Simulation summary

When tetragonal LuSi₂TaO₈ in No. 82 is calculated with MACE-MPA-0+D3(BJ) (machine-learned potential) (remark: without LO-TO splitting), the highest phonon wavenumber at q = 0 (without LO–TO splitting) is 854 1/cm.
We ran DFT-PBEsol on orthorhombic CuAuBrI in No. 25 (remark: without LO-TO splitting) and found that its highest phonon wavenumber at q = 0 (without LO–TO splitting) is 154 1/cm.
We ran MACE-MPA-0 (machine-learned potential) on epsilon-Ti₂N in No. 136 (remark: without LO-TO splitting) and found that its highest phonon wavenumber at q = 0 (without LO–TO splitting) is 565 1/cm.
When HfGeO4 in P-4m2 is calculated with SevenNet-l3i5 (machine-learned potential) (remark: without LO-TO splitting), the highest phonon wavenumber at q = 0 (without LO–TO splitting) is 726 1/cm.